Calculated properties

1. CsNbB2O6 in Pmn21: DFT (r2SCAN) shear modulus 27 GPa, Young's modulus 71 GPa
2. AgUVO6 in P21/c: DFT (r2SCAN) shear modulus 21 GPa, Young's modulus 55 GPa
3. LaZnPO in P4/nmm: DFT (r2SCAN) shear modulus 45 GPa, Young's modulus 113 GPa
4. CuRh2Te4 in Fd-3m: r2SCAN+rVV10 shear modulus 25 GPa, Young's modulus 67 GPa
5. KMo3N4 in P-3m1: DFT (r2SCAN) shear modulus 137 GPa, Young's modulus 344 GPa
6. Th2Pt2In in P4/mbm: DFT (r2SCAN) shear modulus 41 GPa, Young's modulus 110 GPa
7. Bi2NiO6 in P312: r2SCAN+U shear modulus 58 GPa, Young's modulus 152 GPa
8. SrRh2P4 in I4/mmm: DFT (r2SCAN) shear modulus 55 GPa, Young's modulus 143 GPa
9. TiVC2 in I41/amd: DFT (r2SCAN) shear modulus 217 GPa, Young's modulus 521 GPa
10. IrAl2 in Fm-3m: DFT (r2SCAN) shear modulus 46 GPa, Young's modulus 126 GPa
11. LaCuOI2 in P21/m: DFT (r2SCAN) shear modulus 13 GPa, Young's modulus 31 GPa
12. Fe3Ir2Ga in Immm: DFT (r2SCAN) shear modulus 92 GPa, Young's modulus 241 GPa